First-principles data

formula & space group & functional & alloy formation enthalpy from the R3m parent compounds LaCsSeTe and LaCsSTe [meV/atom] \\
\hline
Cs4 La4 S1 Se3 Te4 & R3m & HSE06 & 0.893 \\
Cs2 La2 S1 Se1 Te2 & Pm & r²SCAN+D4 & 1.477 \\